Task: estimate the PBE result for a sheet of MgSn2O3 (+2% uniaxial strain along the shortest lattice vector) (remark: doubtful).
Answer: hole mass (harmonic mean over directions) 6.563 m_e

Q: What does PBEsol give for Mg4S3Te [Pm] (+2.25% uniaxial strain along [010], other dimensions held)?
A: The hole mass (harmonic mean over directions) is 0.722 m_e, the energy relative to the unstrained cell is 2.939 meV/atom and the uniaxial stress, positive in tension is 1.665 GPa.